Computed values

At the HSE06-D3(BJ)//r²SCAN+rVV10 level, the reaction [C5H7O2]* + MoCl5 → Cl* + [C5H7O2]MoCl4* at a full inhibitor layer of acetylacetone (enol) (bound by Hacac + OH* → C5H7O2* + H2O; 3.3 per nm²) on a-HfO2 with an OH site density of 6.7 sites/nm² (1.19 nm² of surface per supercell) (remark: not checked against measurements; an electron may have moved between the precursor and the surface; its electronic state is in doubt; one patch of a glass that a learned potential made; the adsorbed precursor is ionized, so this holds only at about one per cell) shows an activation barrier (from the adsorbed state) of 1.51 eV.